Simulation summary

| Formula | Symmetry | Case | Functional | Result | experiment |
|---|---|---|---|---|---|
| trigonal Mg-Ni-Ga compound MgNi₃Ga₂ (101̄2) surface | P3̄m1 | - | RPBE | adsorption energy of H by RPBE -0.40 eV; adsorption energy of CH3 by RPBE 0.96 eV; adsorption energy of H less that of CH3 by RPBE -1.36 eV | - |
| C40 NbSi2 | P6222 | temperature: 1600 | PET-MAD, by classical dynamics | mean linear thermal expansion from 300 K to 1600 K in dynamics under a universal potential 10.9 10⁻⁶/K | - |
| hexagonal La-Ni-Zn compound LaNiZn (101̄0) surface | P6̄2m | NSP calculation | PBEsol | surface energy 1.15 J/m2 | - |
| hexagonal zinc molybdenum oxide (Zn₂Mo₃O₈) | P6₃mc | (112̄0) face, slab: large | the study of adsorption in HSE06+D4 (starting from r²SCAN+rVV10's structures) | adsorption energy of CO by HSE06+D4 -0.71 eV | - |
| orthorhombic B₅CN₄ (010) surface | Pmma | - | r²SCAN | surface energy 2.80 J/m2 | - |
| LiRuAlSi | P4mm | - | r²SCAN | shear modulus 97.8 GPa; Young's modulus 234 GPa | - |
| trigonal titanium nitride (Ti₁₂N₁₃) | P3̄m1 | - | r²SCAN+rVV10 | net magnetic moment 0.00 μB/atom | - |
| orthorhombic BMg₂O₆Sb | Pnma | - | r²SCAN | volume 9.9 Å³/atom | - |
| Ir6In3SbS4 | P2/m | - | HSE06 | computed band gap 0.32 eV | - |
| tetragonal Ta-Ir compound TaIr₇ (112) surface | P4/mmm | - | r²SCAN | work function 5.34 eV | - |
| trigonal Hf₃O₈Te | P3̄ | - | r²SCAN | mean surface energy of the equilibrium shape 0.39 J/m²; share of the equilibrium shape on its main form of face 70 %; flatness of the equilibrium shape 4.55; elongation of the equilibrium shape 1; sphericity of the equilibrium shape 0.61; formation energy of a 5 nm particle -3.025 eV per atom | - |
| monoclinic nickel zinc tin germanide (Ni₁₂Zn₉Sn₂Ge) | Cm | - | r²SCAN | bulk modulus 163 GPa | - |
| orthorhombic manganese zinc carbide (Mn₄ZnC₂) | Pnma | - | r²SCAN | net magnetic moment 1.46 μB/atom | - |
| hexagonal barium silver carbide (BaAgC₄) | P6/mmm | - | r²SCAN+rVV10 | density 4.84 g/cm³; energy above competing phases 11 meV/atom; cohesive energy 6.20 eV/atom; states at Fermi level 0.31 per eV per atom | - |
| orthorhombic Zr-Ru-Al compound ZrRu₃Al₂ | Cmmm | - | r²SCAN | net magnetic moment 0.00 μB/atom | - |
| monoclinic HfO₈Si₂Th | C2/c | - | r²SCAN | formation energy -3.51 eV/atom | - |
| NiAs-type barium monoxide | - | - | r²SCAN | density-of-states mass of the electrons 1.27 mₑ; density-of-states mass of the holes 2.83 mₑ; electrons' least distance to the next band, among the states near their edge 2.28 eV; electron mass in the lightest direction 0.50 mₑ; electron mass in the heaviest direction 0.63 mₑ; distance from the electrons' edge to the other spin's 0.00 eV | BaO (phase not stated): electron mass 0.59 m_e (600 K, Hall mobility) |
| monoclinic Al₉Ge₇HRe₈ | Pm | NSP calculation | r²SCAN | volume 13.9 Å³/atom | - |
| monoclinic Ag₃As₂O₇ (010) surface | P2₁/c | - | r²SCAN | work function 6.02 eV | - |
| rhombohedral Sc-Zr-Ta-Os compound Sc₅Zr₂Ta₃Os₁₀ | R3m | - | r²SCAN | formation energy -0.59 eV/atom | - |
| orthorhombic cesium palladium rhodium oxide (CsPd₂Rh₂O₈) | Cmcm | - | r²SCAN | bulk modulus 49 GPa | - |
| Li2CdGeO4 | P21 | - | HSEsol | computed band gap 4.08 eV | - |
| BSe | C2/m | - | vdW-DF-cx | formation energy -0.18 eV/atom | - |
| KTi9Ta3C8O6 | P31m | - | r²SCAN, for its lowest face | surface energy 0.35 J/m²; work function 1.57 eV | - |
| B2SO6 | P21/c | (010) surface | r²SCAN+rVV10 | surface energy 0.30 J/m2 | - |
| trigonal tantalum sulfide (Ta₃S₄) | P3m1 | - | r²SCAN+rVV10 | volume 17.6 Å³/atom | - |
| GaB4As5 | I-4 | - | r²SCAN+rVV10 | volume 15.1 Å³/atom | - |
| rhombohedral lutetium hafnium tantalum carbide (LuHf₂TaC₄) | R3̄m | - | r²SCAN | density 12.64 g/cm³; energy above competing phases 54 meV/atom; cohesive energy 7.80 eV/atom; states at Fermi level 0.14 per eV per atom | - |
| cubic copper aluminum oxide (Cu₂AlO₄) | Fd3̄m | - | r²SCAN | volume 9.7 Å³/atom | - |
| monoclinic Sc-Rh-Al compound Sc₂Rh₃Al₉ (111̄) surface | C2/c | - | r²SCAN | work function 4.07 eV | - |
| triclinic AsBr₈Cl₂₄I₁₂Sb₃ | P1̄ | - | rev-vdW-DF2 | computed band gap 0.35 eV | - |
| cubic Al₆Ba₄O₁₂Te | I4̄3m | - | r²SCAN+rVV10 | shear modulus 42 GPa; Young's modulus 109 GPa | - |